Crystal  Symmetry  System  Method  Remark  Average DOS within approximately ±0.4 eV of the Fermi level [states/eV per atom]
Ir7Ga  Fm-3m  Hg substituting for Ga, 1 in 4  M11-L  doubtful  0.637